DFT results

orthorhombic Zr5Zn3 intermetallic (space group Cmmm, #65)
functional: r2SCAN
reflectivity for light of wavelength 450 nm: 51 %
reflectivity for light of wavelength 550 nm: 56 %
reflectivity for light of wavelength 633 nm: 61 %
reflectivity for light of wavelength 650 nm: 61 %